According to r2SCAN on HSE06 geometries, a Zrᵢ center in monoclinic ZrO₂ (charge +3, spin 1/2, about C1 symmetry, nucleus: Zr with 7 O at 2.01 to 2.26 Å, 2.96 Å from the atom with the most spin) (remark: hardly checked against measurements for such a metal; much of the isotropic part may be the PAW potential's error; the isotropic part is numerically unsure by about 3 MHz; the orbital term is left out, and may be large; the isotropic part lacks core polarization; in a test radical the isotropic part was over 25% off the all-electron value) has a ⁹¹Zr Fermi contact term A_iso of 5.09 MHz.